We ran r2SCAN on substitutional tin on the boron site (site 1 of 2) in β-MnB4O7 (1 in 16) and found that its maximum local spin moment is 4.568 μ_B. We ran HSE06 on a (001) slab of NiSbO2 (space group C222_1) (9.8 Å film) and found that its maximum local spin moment is 1.054 μ_B.